Crystal; Case; Functional; Remark; Initial-state O 1s core-level binding energy shift relative to the O average in the defect-free film [eV]; O 1s BE shift (initial state only, same atom, defective minus pristine) [eV]
amorphous In-Ga-Zn-O (In:Ga:Zn = 2:3:1); "O atom (bonded to 2 In and 2 Ga; 3.99 Å from the defect) at interstitial H (charge -1; as H on metal; nearest metals Ga at 1.8 Å, In at 2.0 Å, Ga at 2.8 Å, Ga at 3.0 Å and Ga at 3.2 Å)"; DFT (r2SCAN); "not checked against measurements; a learned potential made the glass; usually not the lowest form at this charge; without the cell's charged background, about 0.2 eV higher per unit of positive charge; with the core hole its sign may differ"; 0.12; -0.09
amorphous In-Ga-Zn-O (In:Ga:Zn = 5:1:6); "O atom (bonded to 3 In and 1 Zn; 3.76 Å from the defect) at interstitial H (charge -1; as a hydroxyl; nearest metals Zn at 2.4 Å, In at 2.6 Å, In at 2.8 Å, In at 2.9 Å and In at 3.1 Å)"; DFT (r2SCAN); "not checked against measurements; a learned potential made the glass; metals trap two of the electrons, and in HSE06 such forms are almost never as stable as charge +1; includes a lasting rearrangement of the glass; without the cell's charged background, about 0.2 eV higher per unit of positive charge; with the core hole its sign may differ"; 0.55; -0.20
amorphous In-Ga-Zn oxide (In:Ga:Zn = 1:3:6); "O atom (bonded to 3 Ga and 1 Zn; to 3 Ga without the defect; 3.91 Å from the defect) at an O vacancy (charge +2; the missing O was bonded to 1 Ga and 3 Zn; nearest metals Ga at 2.1 Å, Zn at 2.4 Å, Zn at 2.4 Å, Zn at 2.6 Å and Zn at 2.9 Å)"; DFT (r2SCAN); "not checked against measurements; a learned potential made the glass; includes a lasting rearrangement of the glass; without the cell's charged background, about 0.2 eV higher per unit of positive charge; with the core hole its sign may differ"; 1.14; 0.51
amorphous In-Ga-Zn-O (In:Ga:Zn = 3:1:1); "O atom (bonded to 3 In; to 3 In and 1 Zn without the defect; 3.04 Å from the defect) at interstitial H (charge -1; as a hydroxyl; nearest metals In at 2.6 Å, In at 2.6 Å, In at 3.2 Å, Ga at 3.3 Å and Zn at 3.7 Å)"; DFT (r2SCAN); "not checked against measurements; a learned potential made the glass; metals trap two of the electrons, and in HSE06 such forms are almost never as stable as charge +1; without the cell's charged background, about 0.2 eV higher per unit of positive charge; with the core hole its sign may differ"; -0.44; -0.81